{"formula": "P on Cu's site in amorphous Cu50Ta50", "case": "mean over sites", "xc": "PBEsol on r2SCAN geometries", "remark": "not checked against measurements; a learned potential made the glass; only 1 site gave a value; sites were chosen for an easy hop of the host's atom", "vacancy binding energy, Eb, with a neighbouring Cu vacancy (positive if attractive) [eV]": 0.17, "energy barrier for hopping into an adjacent Cu vacancy [eV]": 1.66}